| compound | space group | system | theory | result |
|---|---|---|---|---|
| RaSn2P2 | P42mc | temperature: 300 | r2SCAN meta-GGA | LTC in the direction of easiest heat flow at 300 K from the phonon Boltzmann equation at the r2SCAN level 0.57 W/(m K); κ$_{lat}$ along the lowest-conductivity axis (T = 300 K, BTE, r²SCAN) 0.49 W/(m K); ratio of largest to smallest principal lattice thermal conductivity at 300 K from the phonon Boltzmann equation at the r²SCAN level 1.17; κ$_{L}$ (avg., isotopically pure, 300 K, r2SCAN-BTE) 0.55 W/(m K); r2SCAN BTE mode-averaged phonon linewidth normalized by frequency at 300 K 3.4 %; relative coherence contribution to the lattice thermal conductivity at 300 K (BTE, r2SCAN) 24 % |
| BiO$_{3}$RbSr | P3 | - | r2SCAN meta-GGA | LTC in the direction of easiest heat flow at 300 K from the phonon Boltzmann equation at the r2SCAN level 1.92 W/(m K); κ-weighted median phonon MFP (r2SCAN, BTE, 300 K) 27.5 nm; κ$_{L}$ (avg., isotopically pure, 300 K, r2SCAN-BTE) 1.55 W/(m K); four-phonon scattering rate of heat-carrying phonons normalized to their total rate at 300 K (Boltzmann equation, r2SCAN functional) 9 % |
| OsAsP | P2/m | temperature: 300 | r2SCAN meta-GGA | LTC in the direction of easiest heat flow at 300 K from the phonon Boltzmann equation at the r2SCAN level 31.89 W/(m K); lowest directional κ$_{L}$ at 300 K (r2SCAN) 23.47 W/(m K); lattice thermal conductivity anisotropy κ$_{max}$/κ$_{min}$ at 300 K (r2SCAN) 1.4; κ$_{L}$ (avg., isotopically pure, 300 K, r2SCAN-BTE) 28.41 W/(m K); average frequency-normalised phonon broadening at 300 K at the r2SCAN level 0.5 %; relative coherence contribution to the lattice thermal conductivity at 300 K (BTE, r2SCAN) 0.0 % |
| K$_{2}$O$_{2}$Zn | Ibam | temperature: 300 | r2SCAN meta-GGA | LTC in the direction of easiest heat flow at 300 K from the phonon Boltzmann equation at the r2SCAN level 2.16 W/(m K); κ$_{lat}$ along the lowest-conductivity axis (T = 300 K, BTE, r²SCAN) 0.95 W/(m K); ratio of largest to smallest principal lattice thermal conductivity at 300 K from the phonon Boltzmann equation at the r²SCAN level 2.27; κ$_{L}$ (avg., isotopically pure, 300 K, r2SCAN-BTE) 1.57 W/(m K); r2SCAN BTE mode-averaged phonon linewidth normalized by frequency at 300 K 6.3 %; κ-weighted median phonon MFP (r2SCAN, BTE, 300 K) 2.3 nm |
| RbB3O5 | P212121 | temperature: 300 | r2SCAN meta-GGA | LTC in the direction of easiest heat flow at 300 K from the phonon Boltzmann equation at the r2SCAN level 1.88 W/(m K); κ$_{L}$ (avg., isotopically pure, 300 K, r2SCAN-BTE) 1.56 W/(m K); four-phonon scattering rate of heat-carrying phonons normalized to their total rate at 300 K (Boltzmann equation, r2SCAN functional) 14 %; κ-weighted median phonon MFP (r2SCAN, BTE, 300 K) 3.1 nm |
| BeH2 | I-42d | temperature: 300 | r2SCAN meta-GGA | LTC in the direction of easiest heat flow at 300 K from the phonon Boltzmann equation at the r2SCAN level 23.41 W/(m K); κ$_{L}$ (avg., isotopically pure, 300 K, r2SCAN-BTE) 22.52 W/(m K); four-phonon scattering rate of heat-carrying phonons normalized to their total rate at 300 K (Boltzmann equation, r2SCAN functional) 29 %; κ-weighted median phonon MFP (r2SCAN, BTE, 300 K) 18.5 nm; a-axis lattice thermal conductivity at 300 K (r2SCAN, phonon BTE) 23.41 W/(m K); r2SCAN lattice thermal conductivity κ$_{L}$ in the b direction at 300 K from the phonon Boltzmann equation 23.41 W/(m K) |
| Al$_{3}$N$_{2}$O$_{3}$Sc | P6$_{3}$mc | temperature: 300, grain: 20 | r2SCAN meta-GGA | LTC in the direction of easiest heat flow at 300 K from the phonon Boltzmann equation at the r2SCAN level 28.28 W/(m K); κ$_{L}$ (avg., isotopically pure, 300 K, r2SCAN-BTE) 25.31 W/(m K); four-phonon scattering rate of heat-carrying phonons normalized to their total rate at 300 K (Boltzmann equation, r2SCAN functional) 3 %; κ-weighted median phonon MFP (r2SCAN, BTE, 300 K) 68.2 nm |
| lanthanum phosphate | P2$_{1}$/c | temperature: 300 | r2SCAN meta-GGA | LTC in the direction of easiest heat flow at 300 K from the phonon Boltzmann equation at the r2SCAN level 4.10 W/(m K); κ$_{L}$ (avg., isotopically pure, 300 K, r2SCAN-BTE) 3.31 W/(m K); four-phonon scattering rate of heat-carrying phonons normalized to their total rate at 300 K (Boltzmann equation, r2SCAN functional) 7 %; κ-weighted median phonon MFP (r2SCAN, BTE, 300 K) 19.7 nm |
| AgO$_{2}$Y | R$\bar{3}$m | temperature: 300, grain: 20 | r2SCAN meta-GGA | LTC in the direction of easiest heat flow at 300 K from the phonon Boltzmann equation at the r2SCAN level 20.14 W/(m K); κ$_{L}$ (avg., isotopically pure, 300 K, r2SCAN-BTE) 15.79 W/(m K); four-phonon scattering rate of heat-carrying phonons normalized to their total rate at 300 K (Boltzmann equation, r2SCAN functional) 25 %; κ-weighted median phonon MFP (r2SCAN, BTE, 300 K) 50.2 nm |
| Rb4MgZnO4 | I222 | temperature: 300 | r2SCAN meta-GGA | LTC in the direction of easiest heat flow at 300 K from the phonon Boltzmann equation at the r2SCAN level 2.23 W/(m K); κ$_{L}$ (avg., isotopically pure, 300 K, r2SCAN-BTE) 1.29 W/(m K); four-phonon scattering rate of heat-carrying phonons normalized to their total rate at 300 K (Boltzmann equation, r2SCAN functional) 18 %; κ-weighted median phonon MFP (r2SCAN, BTE, 300 K) 3.0 nm |
| Ba$_{3}$C$_{3}$N$_{3}$Rh | P6$_{3}$/m | temperature: 300 | r2SCAN meta-GGA | LTC in the direction of easiest heat flow at 300 K from the phonon Boltzmann equation at the r2SCAN level 2.62 W/(m K); lowest directional κ$_{L}$ at 300 K (r2SCAN) 1.43 W/(m K); lattice thermal conductivity anisotropy κ$_{max}$/κ$_{min}$ at 300 K (r2SCAN) 1.8; κ$_{L}$ (avg., isotopically pure, 300 K, r2SCAN-BTE) 1.83 W/(m K); average frequency-normalised phonon broadening at 300 K at the r2SCAN level 5.0 %; relative coherence contribution to the lattice thermal conductivity at 300 K (BTE, r2SCAN) 11 % |
| SrTh2N2F4 | I4/mmm | temperature: 300 | r²SCAN+rVV10 | LTC in the direction of easiest heat flow at 300 K from the phonon Boltzmann equation at the r2SCAN level 9.85 W/(m K); κ$_{lat}$ along the lowest-conductivity axis (T = 300 K, BTE, r²SCAN) 3.16 W/(m K); ratio of largest to smallest principal lattice thermal conductivity at 300 K from the phonon Boltzmann equation at the r²SCAN level 3.12; κ$_{L}$ (avg., isotopically pure, 300 K, r2SCAN-BTE) 7.63 W/(m K); r2SCAN BTE mode-averaged phonon linewidth normalized by frequency at 300 K 2.4 %; relative coherence contribution to the lattice thermal conductivity at 300 K (BTE, r2SCAN) 4 % |